Sn on Si's site next to interstitial C in diamond cubic Si [Fd-3m] (charge +1, spin 1/2, about Cs symmetry, nucleus: Si with 1 C at 1.82 Å and 3 Si at 2.34 to 2.40 Å, 1.82 Å from the atom with the most spin) was studied in DD-PBE0 on HSE06 geometries (remark: sensitive to the k-mesh; rough, as it's sensitive to the k-mesh; the isotropic part lacks core polarization), where its isotropic ²⁹Si hyperfine coupling a equals 21.8 MHz and its axial ²⁹Si hyperfine coupling b (A∥ = a + 2b) equals -1.78 MHz.